r2SCAN predicts that an O atom (bonded to 4 In; to 3 In without the defect; 2.96 Å from the defect) at an O vacancy (charge +2; the missing O was bonded to 4 In; nearest metals In at 2.1 Å, In at 2.2 Å, In at 2.3 Å, In at 2.7 Å and In at 3.5 Å) in am-In₂O₃ (remark: such values missed their lab check; a learned potential made the glass; the structure isn't a minimum in HSE06; includes a lasting rearrangement of the glass) has a quadrupole coupling C_Q of ¹⁷O of 3.22 MHz and a field-gradient asymmetry η of 0.09.

HSE06 on r2SCAN geometries predicts that an O atom (bonded to 1 In, 2 Ga and 1 Zn; 2.80 Å from the defect) at interstitial H (charge +1; as a hydroxyl; nearest metals Ga at 2.3 Å, Ga at 2.5 Å, Ga at 2.6 Å, In at 2.7 Å and In at 3.5 Å) in amorphous multicomponent oxide with In, Ga and Zn cations in a mole ratio of 2:2:1 (remark: such values missed their lab check; a learned potential made the glass; includes a lasting rearrangement of the glass) has a quadrupole coupling C_Q of ¹⁷O of -3.36 MHz.

r2SCAN predicts that an O atom (bonded to 3 In and 1 Zn; 3.16 Å from the defect) at interstitial H (charge -1; as a hydroxyl; nearest metals Zn at 2.3 Å, In at 2.5 Å, In at 2.6 Å, In at 3.0 Å and Ga at 3.5 Å) in low-density a-InGaZnO₄ model with ρ = 5.53 g·cm⁻³ (remark: such values missed their lab check; a learned potential made the glass; metals trap two of the electrons, and in HSE06 such forms are almost never as stable as charge +1; includes a lasting rearrangement of the glass) has a quadrupole coupling C_Q of ¹⁷O of 1.92 MHz and a field-gradient asymmetry η of 0.44.

HSE06 on r2SCAN geometries predicts that an O atom (bonded to 2 In and 2 Zn; 3.30 Å from the defect) at interstitial H (charge -1; as H on metal; nearest metals Zn at 1.6 Å, In at 1.9 Å, Zn at 2.7 Å, Zn at 2.8 Å and Zn at 2.8 Å) in amorphous InZnO_x (In/Zn = 1/2) (remark: such values missed their lab check; a learned potential made the glass; the structure isn't a minimum in HSE06; usually not the lowest form at this charge) has a quadrupole coupling C_Q of ¹⁷O of 2.92 MHz.

HSE06 on r2SCAN geometries predicts that an O atom (bonded to 1 In, 1 Ga and 1 Zn at 1.81 to 2.10 Å) in amorphous multicomponent oxide with In, Ga and Zn cations in a mole ratio of 4:2:3 (melt-quench model no. 1, without defects) (remark: such values missed their lab check; a learned potential made the glass) has a quadrupole coupling C_Q of ¹⁷O of 6.87 MHz.

HSE06 on r2SCAN geometries gives an O atom (neighbours Ga at 2.03 Å (which has 5 O), In at 2.03 Å (4 O), In at 2.14 Å (5 O), In at 2.39 Å (7 O); 2.75 Å from the defect) at an O vacancy (charge +2; the missing O was bonded to 3 In and 1 Zn; nearest metals In at 2.4 Å, Zn at 2.5 Å, In at 2.6 Å, In at 2.6 Å and In at 3.4 Å) in amorphous multicomponent oxide with In, Ga and Zn cations in a mole ratio of 2:1:1 (remark: such values missed their lab check; a learned potential made the glass) a quadrupole coupling C_Q of ¹⁷O of 3.70 MHz and a field-gradient asymmetry η of 0.29.

HSE06 on r2SCAN geometries predicts that an O atom (bonded to 2 Ga and 1 Zn at 1.85 to 1.92 Å) (the highest in coupling of 3 such) in amorphous In-Ga-Zn oxide (In:Ga:Zn = 1:3:2) (defect-free, quenched sample 7) (remark: such values missed their lab check; a learned potential made the glass) has a quadrupole coupling C_Q of ¹⁷O of 5.89 MHz.

r2SCAN with semicore states gives an O atom (bonded to 3 In and 1 Zn at 1.92 to 2.33 Å) in amorphous multicomponent oxide with In, Ga and Zn cations in a mole ratio of 5:1:6 (melt-quench model no. 4, without defects) (remark: such values missed their lab check; a learned potential made the glass) a quadrupole coupling C_Q of ¹⁷O of -2.27 MHz.

HSE06 on r2SCAN geometries predicts that an O atom (bonded to 2 Ga and 1 Zn at 1.84 to 2.00 Å) (the lower in coupling of 2 such) in amorphous In-Ga-Zn oxide (In:Ga:Zn = 1:1:2) (defect-free, quenched sample 5) (remark: such values missed their lab check; a learned potential made the glass) has a quadrupole coupling C_Q of ¹⁷O of 5.50 MHz.

r2SCAN with semicore states predicts that an O atom (bonded to 3 In and 1 Zn at 2.04 to 2.40 Å) in amorphous In-Ga-Zn oxide (In:Ga:Zn = 2:1:2) (defect-free, quenched sample 4) (remark: such values missed their lab check; a learned potential made the glass; the sign means little, as η is near 1) has a quadrupole coupling C_Q of ¹⁷O of -3.30 MHz.

r2SCAN gives an O atom (bonded to 2 In and 1 Ga at 1.85 to 2.18 Å) in amorphous multicomponent oxide with In, Ga and Zn cations in a mole ratio of 10:1:1 (melt-quench model no. 2, without defects) (remark: such values missed their lab check; a learned potential made the glass) a quadrupole coupling C_Q of ¹⁷O of 2.61 MHz and a field-gradient asymmetry η of 0.79.

r2SCAN predicts that an O atom (bonded to 2 In and 1 Zn; 3.89 Å from the defect) at interstitial H (charge -1; as a hydroxyl; nearest metals In at 2.4 Å, Zn at 2.6 Å, In at 2.8 Å, In at 2.8 Å and In at 3.1 Å) in amorphous multicomponent oxide with In, Ga and Zn cations in a mole ratio of 4:1:1 (remark: such values missed their lab check; a learned potential made the glass; metals trap two of the electrons, and in HSE06 such forms are almost never as stable as charge +1; includes a lasting rearrangement of the glass) has a quadrupole coupling C_Q of ¹⁷O of 4.42 MHz and a field-gradient asymmetry η of 0.24.

r2SCAN gives an O atom (bonded to 1 Ga and 3 Zn; 2.95 Å from the defect) at an O vacancy holding one H (charge +1; as H on metal; the missing O was bonded to 4 Zn; nearest metals Zn at 2.0 Å, Zn at 2.0 Å, Zn at 2.0 Å, Zn at 3.0 Å and Zn at 3.4 Å) in amorphous In-Ga-Zn oxide (In:Ga:Zn = 1:1:4) (remark: such values missed their lab check; a learned potential made the glass) a quadrupole coupling C_Q of ¹⁷O of 2.20 MHz and a field-gradient asymmetry η of 0.72.

r2SCAN gives an O atom (bonded to 2 In and 2 Zn at 1.99 to 2.23 Å) (the lower in coupling of 2 such) in amorphous multicomponent oxide with In, Ga and Zn cations in a mole ratio of 5:1:3 (melt-quench model no. 4, without defects) (remark: such values missed their lab check; a learned potential made the glass; the sign means little, as η is near 1) a quadrupole coupling C_Q of ¹⁷O of -2.63 MHz and a field-gradient asymmetry η of 0.93.

HSE06 on r2SCAN geometries predicts that an O atom (bonded to 4 In at 2.05 to 2.56 Å) in amorphous In-Ga-Zn oxide (In:Ga:Zn = 3:1:2) (defect-free, quenched sample 3) (remark: such values missed their lab check; a learned potential made the glass) has a quadrupole coupling C_Q of ¹⁷O of -2.91 MHz.